Computed values

Crystal, Space group, System, Theory, Remark, Result
aqueous-phase reaction between Si(OH)2(CH3)(OSiH3) and HF forming SiF(OH)2(CH3) and SiH3(OH), -, "undissociated species, c = 1 mol/L, pure H2O as implicit solvent only", PBE0-D3(BJ)/SMD//B3LYP-D4, checked against only a few measurements; the continuum hydrates HF too weakly, ΔG at 25 °C -32.7 kJ/mol
α-cristobalite SiO2 (101) with silanol number αOH = 4.9 nm⁻² (single silanols), -, "surface O atom (bonded to Si, and to Sn of the adsorbate; 0.4 Å below the adsorbate-free surface's top heavy atom) beside the adsorbed product of the step O-Sn(NMe2)3* + NH3 → O-Sn(NH2)(NMe2)2* + HNMe2 (earlier: Sn(NMe2)4 binds at O-H and loses NMe2 as HNMe2), surface coverage 0.61 nm⁻²", r²SCAN ΔSCF on r²SCAN+rVV10 geometries, "its lab check passed, but had no case like this; the product may have lower forms", "BE(O 1s) relative to E_vac of the surface prior to adsorption (single-line experimental calibration) 536.89 eV; O 1s chemical shift referenced to the substrate's own O 1s line -1.08 eV; O 1s CLS in the initial-state approximation, relative to the substrate peak -0.46 eV; relaxation contribution to the O 1s chemical shift with respect to the substrate peak -0.62 eV"
bare Ir(111), -, "In atom (in CH3In; bonded to C, and to 3 Ir of the surface) of reacted InMe3 (split into CH3In (on Ir) and 2 × CH3 (on Ir)), coverage 0.98 per nm²", PBEsol ΔSCF on r²SCAN+rVV10 geometries, "its lab check passed, but had no case like this; its calibration, in a metal, may not carry over; other products may be lower", In 3d5/2 core-electron binding energy (CEBE) from EF on a scale anchored to one measured line 443.82 eV
"missing oxygen atom in amorphous In-Ga-Zn oxide with In, Ga and Zn in the atomic ratio 5:1:6", -, "realization no. 4 of the 162-atom cell, electron chemical potential at the CBM, atomic reference ½O2", HSE06 (relaxed in HSE06), a learned potential made the glass; not checked against measurements; corrected for the glass's own relaxation, min. E_f over sites (charge state +2) 2.17 eV; min. E_f over sites (charge state 0) 2.75 eV
"HCl-adsorbed AlN(10-10) (surface density 3.2 HCl nm⁻², no preadsorbed species)", -, 0.93 nm² surface cell, r²SCAN+rVV10, -, highest occupied energy level in the top half of the slab with respect to vacuum -7.06 eV; LUMO level of the upper half of the slab relative to vacuum -3.36 eV
zinc-blende SiGe, F-43m, "vacancy of Ge next to interstitial F, an ordered alloy, net spin 0 μB at charge +1 and 1 μB at charge 0", DFT-r2SCAN, the same atoms are lower as another defect; one charge is never the lowest (negative U); one charge would lose its carrier to a band; this method missed its lab check, donor level (+/0) above Ev -0.02 eV; donor level (+/0) below Ec 0.79 eV
cubic Y2O3, Ia-3, "As migration by the interstitial mechanism, path: the lowest for long-range travel, charge -1", DFT-HSE06, not checked against measurements, migration energy 1.19 eV
amorphous Si3N4 with 4.3 NH2 and 4.3 NH per 100 Å² of surface, -, "bis(cyclopentadienyl)dihydridomolybdenum adsorbed on a full inhibitor layer of acetylacetone (enol) (bound by Hacac + NH2* → C5H7O2* + NH3; 3.4 per nm²), 1.16 nm² slab cell, gas phase at 10 Pa", transition-state theory on rev-vdW-DF2//r²SCAN+rVV10, not checked against measurements; one patch of a glass that a learned potential made; the slab has a lower form; with estimated vibrations, "log10 of the equilibrium fractional coverage by the intact molecule at 250 °C, ignoring reactions -8.2"
tetragonal (P42/nmc) Hf0.5Zr0.5O2 with Mg on 3.12% of the cation sites and compensating vacancies on 1.56% of the O sites, -, "clamped to the polar phase's (001) plane at -2% biaxial strain, in its own lowest orientation, one quasi-random Zr16Hf15MgO63 cell", r²SCAN+rVV10, -, density (ρ) 8.147 g/cm³; effective polar phonon frequency 195 cm^-1
the gas-phase protolysis NbF5 + HCOOH → Nb(HCOO)F4 + HF, -, -, ωB97M-V//ωB97X-D3(BJ), this method missed its lab check on transition metals' reaction enthalpies, ΔHr(T = 298 K) 8.4 kJ/mol; Gibbs free energy of reaction at 100 °C and 1 bar 17.8 kJ/mol; Gibbs free energy of reaction at 200 °C and 1 bar 20.2 kJ/mol; Gibbs free energy of reaction at 300 °C and 1 bar 22.3 kJ/mol; Gibbs free energy of reaction at 400 °C and 1 bar 24.3 kJ/mol
Si2ON2, "Cmc21, No. 36", point defect Mg_Si, DFT-r2SCAN, the spin is unsure; this charge state isn't settled, "Mg site-projected magnetic moment inside the PAW augmentation sphere, defect charge 0 -0.01 Bohr magnetons"
interstitial H near the interface of amorphous HfO2 on amorphous Al2O3, -, "1.9 Å into the amorphous Al2O3 from interface 2, bonded to 1 O at charge +1, bonded to 2 Hf at charge -1", DFT-HSE06, "one site in one model; a metastable level; the H stays a proton, with its electrons on the stack's own atoms; this method missed its lab check; includes rebonding", "vertical CTL (0 → +1) referenced to the VBM of a-HfO2 3.10 eV; structural relaxation energy after vertical charging, q = 0 to q = +1 1.36 eV; offset ΔQ of the potential energy minima in the configuration coordinate diagram, +1/0 7.5 amu^½ Å"
[Ni(OH)(H2O)5]+ in water, -, "oct., spin mult. 3", ωB97M-V/SMD//B3LYP-D4 with no outer waters, -, HOMO eigenvalue -9.616 eV; lowest virtual orbital energy εL (possibly a diffuse state) 0.473 eV; Gibbs energy of solvation in a continuum solvent -354.4 kJ/mol; dipole moment about the center of mass 6.05 D
gas-phase dissociative ionization e⁻ + HNEtMe → C2H5 + NHMe⁺ (rearranged) + 2 e⁻, -, parent molecule: ethylmethylamine, B2GP-PLYP-D3(BJ)//ωB97X-D3(BJ), this method's mean absolute error is over its lab check's limit, thermochemical threshold Eth(0 K) 9.31 eV
Ru(10-11) with adsorbed CH3C(CH3)C(CH3)CH3, -, -, rev-vdW-DF2, -, smallest bond length between C of the adsorbate and Ru of the surface 2.22 Å; longest C-C bond length in the adsorbate 1.52 Å
amorphous ternary oxide containing indium and gallium in a mole ratio of 1 to 2, -, "O atom (bonded to 3 Ga; 3.70 Å from the defect) at interstitial H (charge -1; as a hydroxyl; nearest metals Ga at 2.4 Å, In at 2.5 Å, In at 2.8 Å, Ga at 2.9 Å and Ga at 3.0 Å)", DFT-r2SCAN, "not checked against measurements; a learned potential made the glass; it may ionize in a larger cell; metals trap two of the electrons, and in HSE06 such forms are almost never as stable as charge +1; without the cell's charged background, about 0.2 eV higher per unit of positive charge; with the core hole its sign may differ", "initial-state O 1s core-level binding energy shift relative to the O average in the defect-free film 0.54 eV; O 1s binding energy shift in the initial-state approximation, relative to the same atom without the defect 0.04 eV"
the gas-phase reaction InH2(OEt) → InH2 + OEt, -, -, a collision-limit estimate on CCSD(T)//PBE0-D3(BJ), not checked against measurements, upper limit of log10 k∞ (k∞ in s⁻¹) at 200 °C -18.7; upper limit of log10 k∞ (k∞ in s⁻¹) at 300 °C -12.3; upper limit of log10 k∞ (k∞ in s⁻¹) at 400 °C -7.7
monoclinic HfO2, -, "point defect Ru_i, spin magnetic moments of 1 and 0 μB in charge states +1 and 0, respectively", r²SCAN + one-dimensional multiphonon theory with HSE06 coupling, "other routes probably dominate; such values missed their lab check badly, and real capture can be far faster", electron capture cross section by direct multiphonon emission at 300 K for the defect in charge state +1 6.5e-16 cm²
interstitial oxygen in amorphous InGaZnO4 quenched at 270 K/ps, -, "at a site where it rests at charge 0 as a peroxide ion, with O bonded to Ga at 1.90 Å, Ga at 2.04 Å, and O bonded to In at 2.31 Å, Zn at 2.31 Å, In at 2.63 Å", HSE06 (relaxed in HSE06), "a learned potential made the glass; not checked against measurements, and a related check on crystals missed; the RPA puts such levels lower in energy; one site in one model", transition level (0/2-) below Ec 0.98 eV
Ag, Fm-3m, off-center B on Ag's site, LAK + defect scattering theory, -, dρ_0/dc (c → 0) 7.12 μΩ cm per at.%
the first intermediate in the aqueous cleavage of the Si-O bond of SiF3-OSiH3 (a cluster model of SiO2) by water (helped by H2SO4), -, "3 further explicit waters, etchant at 1 mol/L, its parts already together, associative path; at this point: adduct", ωB97M-V/SMD//B3LYP-D4, -, Wiberg bond order (WBO) of the silicon–oxygen bond to the leaving group 0.69; q_IAO(central Si) 2.03 e; IAO atomic charge on the departing O atom -1.01 e
bare Cu(110) surface, -, "reaction aniline → C6H6N* + H* (by C-H scission), 1.08 nm² slab cell, gas phase at 10 Pa", transition-state theory on r²SCAN+rVV10, this method missed its lab check on sticking probabilities; assumes that the H is carried off; with estimated vibrations, "log10(net TOF / s⁻¹) at 150 °C, without competing reactions -1.1; log10(net TOF / s⁻¹) at 250 °C, without competing reactions 1.6; log10(net TOF / s⁻¹) at 350 °C, without competing reactions 2.7; log10(net TOF / s⁻¹) at 450 °C, without competing reactions 2.4"
near-interface oxygen vacancy in a-Al2O3/a-InGaZnO4, -, "2.4 Å into the amorphous InGaZnO4 from interface 1, total charge +2, reaction: H in the O vacancy + H on a nearby anion → the vacancy + H2", DFT-HSE06, one path at one site in one model; the reactants have a lower arrangement; not checked against measurements, "forward energy barrier 1.09 eV; reaction energy, ΔE 0.83 eV"
(111)-oriented SrTiO3/SrZrO3 perovskite superlattice, -, "cation planes per layer: 3/1, cell: stress-free, space group: P-1, axes: pseudocubic a ≤ b ≤ c, T: 0 K, single domain, constant strain", DFT-PBEsol, the same calculation in r2SCAN+rVV10 missed its lab check; omits the quantum motion that keeps real SrTiO3 non-polar, mean out-of-plane relative permittivity over a field sweep of ±1 MV cm⁻¹ 152; induced dipole moment per unit volume perpendicular to the layers at 1 MV/cm 13.39 μC/cm2; volumetric energy density on charging to 1 MV cm⁻¹ perpendicular to the layer planes 6.15 J/cm³
the aqueous cleavage of the Ga-P bond of GaCl2(H2O)-PH2 (a cluster model of GaP) by OH⁻, -, "3 further explicit waters, etchant at 1 mol/L, hydrolysis", ωB97M-V/SMD//B3LYP-D4, "this method missed its lab check; the metal has fewer neighbors than in many solids, so may react far more easily than its film; the metal may hold too few waters; ωB97M-V's barriers on metals are below measured ones", Gibbs free energy barrier at 25 °C (largest rise from the reactants or any preceding minimum) 107.7 kJ/mol; log10 of the Eyring rate constant per bond (s⁻¹) at 25 °C and 1 M etchant -6.1
[VO(C2H3O2)(OH)2(H2O)] (solvent: water), -, "octahedral, singlet, ligand bound by 2 carboxyl O; ligand, in any protonation state: acetate", ωB97M-V/SMD//B3LYP-D4 with 12 explicit outer waters, -, total IAO charge of the explicit outer hydration shell 0.08 e
a-InGaZnO (In:Ga:Zn = 4:2:3), -, "O atom (bonded to 3 In and 1 Zn at 2.12 to 2.23 Å), sample 1, generated by quenching, no defect introduced", HSE06 on r²SCAN geometries, "such values missed their lab check; a learned potential made the glass; the sign means little, as η is near 1", ¹⁷O C_Q -2.16 MHz
N on O's site in amorphous In-Zn oxide (In:Zn = 1:3), -, "at an O site originally bonded to Zn at 2.02 Å, In at 2.11 Å, In at 2.11 Å, In at 2.45 Å", HISS, "a learned potential made the glass; not checked against measurements, and a related check on crystals missed; one site in one model", "O-vacancy filling reaction energy vs. ½N2 (q_empty = 0, q_filled = -1, EF at CBM, favorable below zero) 0.15 eV; O-vacancy filling reaction energy vs. ½N2 (q_empty = +2, q_filled = -1, EF at CBM, favorable below zero) 0.60 eV"
gaseous InMe2(StBu), -, name: (tert-butanethiolato)dimethylindium, r²SCAN-D4//ωB97X-D3(BJ), not checked against measurements, ionisation energy (vertical) 8.24 eV; adiabatic ionization energy (AIE) 7.66 eV; adiabatic electron affinity 0.68 eV; anion vertical electron detachment energy (VEDE) 1.43 eV
gas-phase reaction Te(OiPr)2 → TeH(OiPr) + Me2CO, -, -, CCSD(T)//PBE0-D3(BJ), not checked against measurements, 298 K reaction enthalpy 38.7 kJ/mol
[MoO2(O2)(H2O)2](aq) + H2O2(aq) = [MoO(O2)2(H2O)2](aq) + H2O, -, "ligand, in any protonation state: peroxide", PBE0-D3(BJ)/SMD//B3LYP-D4 with no outer waters, "not checked against measurements, and ωB97M-V/SMD's mean absolute error on binding constants is 8.1 log units", log K value for the reaction at 25 °C 5.6
"CH/PtSi(011), Si-terminated (axes b < a < c)", -, surface cell area 1.58 nm², optB88-vdW//rev-vdW-DF2, not checked against measurements, "E_form per adsorbate (mean, 0.6 nm⁻², reference states CH4(g), H2(g)) 2.00 eV"